The Mg_{Ga}–Ca_{Ga} pair in GaN (charge -1, spin 1/2, about Cs symmetry, nucleus: Ga with 4 N at 1.90 to 1.97 Å, 3.43 Å from the atom with the most spin, mean of 2 alike) was studied in DD-PBE0 on HSE06 geometries, where its ⁶⁹Ga quadrupole coupling constant equals -12.6 MHz and its integrated spin magnetization in the atom's Voronoi volume equals -0.001 electrons. The La_{Zr}–Ga_{Zr} pair in monoclinic ZrO2 (charge -1, spin 1/2, about C1 symmetry, nucleus: Ga with 5 O at 1.91 to 2.05 Å, part of the defect, 2.89 Å from the atom with the most spin) was studied in DD-PBE0 on HSE06 geometries (remark: this charge is never the stable one), where its ⁶⁹Ga quadrupole coupling constant equals -11.7 MHz and its integrated spin magnetization in the atom's Voronoi volume equals -0.004 electrons.